Crystal  Symmetry  System  Method  Remark  Result
orthorhombic TiMo3  No. 65  neutral Ti on the Mo site (next to 6 Mo and 2 Ti), 36-atom simulation cell  r²SCAN  -  mean outward shift of the defect site's first shell of neighbours 0.035 Å; largest shift of a host atom 0.075 Å
monoclinic Ru2O5  No. 15  -  HSE12  -  density of states within about 0.4 eV of the Fermi level 0.318 states/eV per atom
monoclinic Mg8In3  No. 12  -  mBEEF  -  calculated band gap 0.00 eV
hexagonal AlB2N3  No. 193  2D slab, layer number N = 1  N12  doubtful: it includes the strain energy of another functional's geometry  formation energy -1.03 eV/atom